Computed values

Crystal, Space group, Method, Remark, Highest-frequency Γ mode without LO–TO splitting [cm-1]
Mo3Nb, P4/mmm, r²SCAN, without LO-TO splitting, 262